Mg-W codoped zincblende GaN with 6.25% and 2.08% of the cations replaced, respectively, relaxed lattice parameters and positions (zero stress), one Ga44Mg3WN48 SQS, no configurational averaging / r²SCAN+rVV10 / Ga effective coordination number 4.0 / average first-shell bond length of Ga 1.945 Å / Mg effective coordination number 3.9 / average first-shell bond length of Mg 2.038 Å / W effective coordination number 4.0 / average first-shell bond length of W 1.870 Å